DFT results

When In<sub>3</sub>La<sub>4</sub> (R-3) is calculated with PBEsol, the lowest q = 0 optical phonon frequency ν<sub>opt</sub> (minus sign if imaginary) is -59.11 cm⁻¹.
We ran PET-OMat-S (machine-learned potential) on WRuNiSi3 (R3m) and found that its lowest q = 0 optical phonon frequency ν<sub>opt</sub> (minus sign if imaginary) is 96.50 cm⁻¹.
When Nb6AlPb (Pm-3) is calculated with PET-MAD-S 1.6 (machine-learned potential), the lowest q = 0 optical phonon frequency ν<sub>opt</sub> (minus sign if imaginary) is 89.23 cm⁻¹.
When Ta<sub>8</sub>Sb (I4/mmm) is calculated with PET-OMat-S (machine-learned potential), the lowest q = 0 optical phonon frequency ν<sub>opt</sub> (minus sign if imaginary) is 56.48 cm⁻¹.
We ran MACE-MPA-0 (machine-learned potential) on AlTi<sub>2</sub>BaO<sub>6</sub> (Cm) and found that its lowest q = 0 optical phonon frequency ν<sub>opt</sub> (minus sign if imaginary) is -31.71 cm⁻¹.
We ran HSEsol on PdTiSi (P-62m) and found that its lowest q = 0 optical phonon frequency ν<sub>opt</sub> (minus sign if imaginary) is 96.00 cm⁻¹.
When ScNi3Ga2 (P63/mmc) is calculated with PBEsol, the lowest q = 0 optical phonon frequency ν<sub>opt</sub> (minus sign if imaginary) is 76.70 cm⁻¹.
When tetragonal Li4EuP3 (P4/mmm, No. 123) is calculated with HSE06, the lowest q = 0 optical phonon frequency ν<sub>opt</sub> (minus sign if imaginary) is 92.70 cm⁻¹.
When orthorhombic Zn3SSeTe (Imm2, No. 44) is calculated with PBEsol, the lowest q = 0 optical phonon frequency ν<sub>opt</sub> (minus sign if imaginary) is 55.17 cm⁻¹.
When Pt5Zn3 (Cmmm) is calculated with PBEsol, the lowest q = 0 optical phonon frequency ν<sub>opt</sub> (minus sign if imaginary) is 51.69 cm⁻¹.
We ran PBEsol on FrK2AgAu2Sb2 (C2/m) and found that its lowest q = 0 optical phonon frequency ν<sub>opt</sub> (minus sign if imaginary) is 34.73 cm⁻¹, its strong-absorption onset (α = 10 μm⁻¹) is 1.472 eV, its reflectance R at λ = 589 nm is 43.17 %, its refractive index at a wavelength of 589 nm is 3.750, its extinction coefficient k at 589 nm is 1.957 and its refractive index at a wavelength of 193 nm is 1.198.
When SrBaSTe (R3m) is calculated with PET-MAD-S 1.6+D3(BJ) (machine-learned potential), the lowest q = 0 optical phonon frequency ν<sub>opt</sub> (minus sign if imaginary) is 84.56 cm⁻¹.
We ran PET-OMAD-S (machine-learned potential) on Pd5Ga (Pmmn) and found that its lowest q = 0 optical phonon frequency ν<sub>opt</sub> (minus sign if imaginary) is 29.93 cm⁻¹.
When Al<sub>2</sub>Co<sub>3</sub>Se<sub>6</sub> (R3) is calculated with MACE-MPA-0 (machine-learned potential), the lowest q = 0 optical phonon frequency ν<sub>opt</sub> (minus sign if imaginary) is 47.64 cm⁻¹.
When Sn<sub>8</sub>S<sub>3</sub>Se<sub>4</sub>Te (P4/mmm) is calculated with PET-OMat-S (machine-learned potential), the lowest q = 0 optical phonon frequency ν<sub>opt</sub> (minus sign if imaginary) is -84.66 cm⁻¹.
We ran MACE-MPA-0 (machine-learned potential) on Al<sub>3</sub>MgSr<sub>2</sub> (Cm) and found that its lowest q = 0 optical phonon frequency ν<sub>opt</sub> (minus sign if imaginary) is 80.18 cm⁻¹.
We ran rVV10 on In<sub>4</sub>Te<sub>2</sub>SeS (R3m) and found that its lowest q = 0 optical phonon frequency ν<sub>opt</sub> (minus sign if imaginary) is 19.98 cm⁻¹.
We ran PBEsol on IrTa<sub>7</sub> (Pm-3) and found that its lowest q = 0 optical phonon frequency ν<sub>opt</sub> (minus sign if imaginary) is 101.5 cm⁻¹.
We ran MACE-MPA-0 (machine-learned potential) on LaCr7O12 (Im-3) and found that its lowest q = 0 optical phonon frequency ν<sub>opt</sub> (minus sign if imaginary) is -69.83 cm⁻¹.
We ran PBEsol on GaIn<sub>2</sub>Mg<sub>3</sub>Ba<sub>3</sub> (P-62m) and found that its lowest q = 0 optical phonon frequency ν<sub>opt</sub> (minus sign if imaginary) is 55.18 cm⁻¹.
We ran SevenNet-l3i5 (machine-learned potential) on Mg<sub>5</sub>Na (P6/mmm) and found that its lowest q = 0 optical phonon frequency ν<sub>opt</sub> (minus sign if imaginary) is 14.03 cm⁻¹.
We ran PET-OMAD-S (machine-learned potential) on Sn<sub>2</sub>AuCuLa (I-4m2) and found that its lowest q = 0 optical phonon frequency ν<sub>opt</sub> (minus sign if imaginary) is -57.40 cm⁻¹.
We ran PET-OMat-S (machine-learned potential) on Heusler AlFe<sub>2</sub>V and found that its lowest q = 0 optical phonon frequency ν<sub>opt</sub> (minus sign if imaginary) is 237.4 cm⁻¹.
When OsCrNb<sub>4</sub>B<sub>4</sub> (P4/m) is calculated with PET-OMat-S (machine-learned potential), the lowest q = 0 optical phonon frequency ν<sub>opt</sub> (minus sign if imaginary) is 143.7 cm⁻¹.
We ran PET-OMat-S+D3(BJ) (machine-learned potential) on GeGaBiSe (P3m1) and found that its lowest q = 0 optical phonon frequency ν<sub>opt</sub> (minus sign if imaginary) is 38.85 cm⁻¹.
When Be<sub>2</sub>SnCdTe<sub>4</sub> (C2) is calculated with PET-MAD-S 1.6 (machine-learned potential), the lowest q = 0 optical phonon frequency ν<sub>opt</sub> (minus sign if imaginary) is 32.95 cm⁻¹.
We ran SevenNet-l3i5 (machine-learned potential) on Pt<sub>10</sub>NbTi (C2/m) and found that its lowest q = 0 optical phonon frequency ν<sub>opt</sub> (minus sign if imaginary) is 52.19 cm⁻¹.
When SnSi7C2 (Cm) is calculated with MACE-MPA-0 (machine-learned potential), the lowest q = 0 optical phonon frequency ν<sub>opt</sub> (minus sign if imaginary) is 97.57 cm⁻¹.
When NbAlCa<sub>2</sub>O<sub>6</sub> (Fm-3m) is calculated with PBEsol, the lowest q = 0 optical phonon frequency ν<sub>opt</sub> (minus sign if imaginary) is -194.1 cm⁻¹, the average electronic part of the relative permittivity is 4.672, the static refractive index n(0) averaged over directions is 2.161 and the birefringence (n<sub>e</sub> − n<sub>o</sub>) is 0.000.
We ran PBEsol on zinc tin trioxide (ZnSnO<sub>3</sub>) (R32) and found that its lowest q = 0 optical phonon frequency ν<sub>opt</sub> (minus sign if imaginary) is 99.13 cm⁻¹.
When GaCu<sub>2</sub>Sr<sub>2</sub>Ge<sub>3</sub> (Amm2) is calculated with PBEsol, the lowest q = 0 optical phonon frequency ν<sub>opt</sub> (minus sign if imaginary) is 61.23 cm⁻¹.
When BiBr<sub>2</sub>I (C2/m) is calculated with rev-vdW-DF2, the lowest q = 0 optical phonon frequency ν<sub>opt</sub> (minus sign if imaginary) is 30.22 cm⁻¹.